Calculated properties

Li2Lu2Pd2PbSi [R3m] / DFT (r2SCAN) / Debye temperature ΘD from the average sound velocity 270.9 K